harmonic transition-state theory on rev-vdW-DF2 gives the reaction Ir(acac)(CO)2* → Ir(CH3C(O)CC(CH3)O)(CO)2* + H* on Ir(111) precovered with 5.0 O per nm² (1.61 nm² cell, acac: acetylacetonate) (remark: this method missed its lab check on clean surfaces' barriers) a log10 of the forward rate constant in s⁻¹ (200 °C) of 0.0, a log10 of the forward rate constant in s⁻¹ (300 °C) of 2.2, a log10 of the forward rate constant in s⁻¹ (400 °C) of 3.7, a log10 of the backward rate constant in s⁻¹ (300 °C, per site at unit coverages) of 0.1 and a log10 of the reaction probability per collision from the gas (300 °C, if the layer doesn't block it) of 0.0.

harmonic transition-state theory on r2SCAN+rVV10//rev-vdW-DF2 predicts that Cl loss from MoO2Cl2* to give MoO2Cl* and Cl* on the Si-terminated (112) facet of tetragonal-phase MoSi2 already carrying 12.1 O adatoms per nm² (cell cross-section 1.24 nm^2) (remark: the same calculation in rev-vdW-DF2 missed its lab check on clean surfaces' barriers; the surface itself rearranges; an adsorbed state may be short-lived; it may split as it lands; the layer has a lower arrangement that the search missed; the saddle has no imaginary mode on a rigid slab; the layer rearranges into a higher form than its reference, and a lower one may exist; may include a further rebuilding of the surface; DFT didn't follow the whole path) has a log10 of the forward rate constant in s⁻¹ (200 °C) of -9.5, a log10 of the forward rate constant in s⁻¹ (300 °C) of -5.9 and a log10 of the forward rate constant in s⁻¹ (400 °C) of -3.4.

harmonic transition-state theory on r2SCAN+rVV10//rev-vdW-DF2 gives the reaction ScCp2* → Sc(cyclo[CCHCHCHCH])(Cp)* + H* on Al/Sc-terminated Al3Sc(111) (remark: the same calculation in rev-vdW-DF2 missed its lab check on barriers) a log10 of the forward rate constant in s⁻¹ (200 °C) of 5.9, a log10 of the forward rate constant in s⁻¹ (300 °C) of 7.2, a log10 of the forward rate constant in s⁻¹ (400 °C) of 8.0 and a log10 of the backward rate constant in s⁻¹ (300 °C, per site at unit coverages) of 1.8.

harmonic transition-state theory on rev-vdW-DF2 gives O-precovered Rh(111) (9.9 × 10¹⁴ O cm⁻²): O2* → 2 O* (cell cross-section 1.01 nm^2) (remark: this method missed its lab check on clean surfaces' barriers; the layer rearranges into a higher form than its reference, and a lower one may exist; the search may have missed a lower arrangement of the layer) a log10 of the forward rate constant in s⁻¹ (200 °C) of 6.8, a log10 of the forward rate constant in s⁻¹ (300 °C) of 7.9, a log10 of the forward rate constant in s⁻¹ (400 °C) of 8.6 and a log10 of the backward rate constant in s⁻¹ (300 °C, per site at unit coverages) of -1.8.

harmonic transition-state theory on r2SCAN+rVV10//rev-vdW-DF2 predicts that the reaction Ta(NH3)Cp(CO)* → TaCp(CO)* + NH3* on N-terminated ε-TaN(10-11) (remark: the same calculation in rev-vdW-DF2 missed its lab check on barriers; the barrier may be far too high, as the path may not begin at the reactant's lowest pose) has a log10 of the forward rate constant in s⁻¹ (200 °C) of 6.5, a log10 of the forward rate constant in s⁻¹ (300 °C) of 7.8, a log10 of the forward rate constant in s⁻¹ (400 °C) of 8.8 and a log10 of the backward rate constant in s⁻¹ (300 °C, per site at unit coverages) of -0.5.

harmonic transition-state theory on optB88-vdW//rev-vdW-DF2 predicts that the reaction Ru(Cp)* → Ru(cyclo[CCHCHCHCH])* + H* on Ru(10-15) (remark: the same calculation in rev-vdW-DF2 missed its lab check on barriers; the barrier may be far too high, as the path may not begin at the reactant's lowest pose) has a log10 of the forward rate constant in s⁻¹ (200 °C) of 3.1, a log10 of the forward rate constant in s⁻¹ (300 °C) of 4.9, a log10 of the forward rate constant in s⁻¹ (400 °C) of 6.2 and a log10 of the backward rate constant in s⁻¹ (300 °C, per site at unit coverages) of 4.6.

harmonic transition-state theory on r2SCAN+rVV10//rev-vdW-DF2 gives *CH2OH → *HCHO + *H on the N/Ti-terminated TiN(100) facet (remark: the same calculation in rev-vdW-DF2 missed its lab check on barriers) a log10 of the forward rate constant in s⁻¹ (200 °C) of 6.7, a log10 of the forward rate constant in s⁻¹ (300 °C) of 7.7, a log10 of the forward rate constant in s⁻¹ (400 °C) of 8.4 and a log10 of the backward rate constant in s⁻¹ (300 °C, per site at unit coverages) of 5.8.

harmonic transition-state theory on optB88-vdW//rev-vdW-DF2 predicts that H loss from CHNH* to give HCN* and H* on the Si-terminated (210) facet of HfSi (axis convention b < c < a) (remark: the same calculation in rev-vdW-DF2 missed its lab check on barriers) has a log10 of the forward rate constant in s⁻¹ (200 °C) of 0.7, a log10 of the forward rate constant in s⁻¹ (300 °C) of 2.9, a log10 of the forward rate constant in s⁻¹ (400 °C) of 4.5 and a log10 of the backward rate constant in s⁻¹ (300 °C, per site at unit coverages) of 3.9.

harmonic transition-state theory on r2SCAN+rVV10//rev-vdW-DF2 gives the elementary step RuF5* + AlCl3* → AlCl3F* + RuF4* on Al-terminated RuAl(100) (remark: the same calculation in rev-vdW-DF2 missed its lab check on barriers) a log10 of the forward rate constant in s⁻¹ (200 °C, per site at unit coverages) of 6.5, a log10 of the forward rate constant in s⁻¹ (300 °C, per site at unit coverages) of 7.7, a log10 of the forward rate constant in s⁻¹ (400 °C, per site at unit coverages) of 8.6 and a log10 of the backward rate constant in s⁻¹ (300 °C, per site at unit coverages) of -12.1.

harmonic transition-state theory on RPBE//rev-vdW-DF2 predicts that the reaction AlH(N(CH3)3)* → Al(N(CH3)3)* + H* on Al-terminated θ-CuAl2(001) (remark: the surface itself rearranges) has a log10 of the forward rate constant in s⁻¹ (200 °C) of 8.8, a log10 of the forward rate constant in s⁻¹ (300 °C) of 9.5, a log10 of the forward rate constant in s⁻¹ (400 °C) of 10.0 and a log10 of the backward rate constant in s⁻¹ (300 °C, per site at unit coverages) of 9.4.

harmonic transition-state theory on RPBE//rev-vdW-DF2 gives the surface reaction SiF2* → SiF* + F* on the Si-terminated MnP-type RhSi(011) surface (axes b < a < c) a log10 of the forward rate constant in s⁻¹ (200 °C) of 7.3, a log10 of the forward rate constant in s⁻¹ (300 °C) of 8.3, a log10 of the forward rate constant in s⁻¹ (400 °C) of 8.9, a log10 of the backward rate constant in s⁻¹ (300 °C, per site at unit coverages) of 7.4 and a log10 of the reaction probability per collision from the gas (300 °C) of 0.0.

harmonic transition-state theory on r2SCAN+rVV10//rev-vdW-DF2 predicts that surface decomposition of SiHF* to SiH* + F* on the Si termination of NiSi2(111) (remark: the same calculation in rev-vdW-DF2 missed its lab check on barriers) has a log10 of the forward rate constant in s⁻¹ (200 °C) of 6.3, a log10 of the forward rate constant in s⁻¹ (300 °C) of 7.4, a log10 of the forward rate constant in s⁻¹ (400 °C) of 8.1 and a log10 of the backward rate constant in s⁻¹ (300 °C, per site at unit coverages) of 4.1.

harmonic transition-state theory on RPBE//rev-vdW-DF2 predicts that *CH2CHCHC → *CHCHCHC + *H on the Co/Si-terminated CoSi(100) facet has a log10 of the forward rate constant in s⁻¹ (200 °C) of 10.2, a log10 of the forward rate constant in s⁻¹ (300 °C) of 10.7, a log10 of the forward rate constant in s⁻¹ (400 °C) of 11.0 and a log10 of the backward rate constant in s⁻¹ (300 °C, per site at unit coverages) of 10.9.

harmonic transition-state theory on rev-vdW-DF2 predicts that *SiH3CH2CHCH2 → *SiH2CH2CHCH2 + *H on the Ni/Si-terminated NiSi(111) facet (remark: this method missed its lab check on barriers) has a log10 of the forward rate constant in s⁻¹ (200 °C) of 9.8, a log10 of the forward rate constant in s⁻¹ (300 °C) of 10.1, a log10 of the forward rate constant in s⁻¹ (400 °C) of 10.3, a log10 of the backward rate constant in s⁻¹ (300 °C, per site at unit coverages) of 2.4 and a log10 of the reaction probability per collision from the gas (300 °C) of 0.0.

harmonic transition-state theory on RPBE//rev-vdW-DF2 predicts that the reaction Si2H6* → 2 SiH3* on Si-terminated C54-TiSi2(111) precovered with 4.4 CH3CH(CH3)O per nm² (cell cross-section 1.36 nm^2) (remark: the surface itself rearranges; the layer rearranges into a lower form than its reference; an adsorbed state may be short-lived; the layer has a lower arrangement that the search missed; counts from the reactant's rearranged layer; the top may be too high, as its layer is in a higher form than the reactant's; the search may have missed a lower arrangement of the layer; only an estimate, as no saddle converged; the reactant is unbound in this method, so this means little) has a log10 of the forward rate constant in s⁻¹ (200 °C) of -13.4, a log10 of the forward rate constant in s⁻¹ (300 °C) of -9.5 and a log10 of the forward rate constant in s⁻¹ (400 °C) of -6.8.

harmonic transition-state theory on RPBE//rev-vdW-DF2 predicts that the reaction Al(CH3)I* → AlI* + CH3* on Al-terminated Al3Ta(110) (remark: the saddle has no imaginary mode on a rigid slab; the surface itself rearranges) has a log10 of the forward rate constant in s⁻¹ (200 °C) of 2.9, a log10 of the forward rate constant in s⁻¹ (300 °C) of 4.5 and a log10 of the forward rate constant in s⁻¹ (400 °C) of 5.6.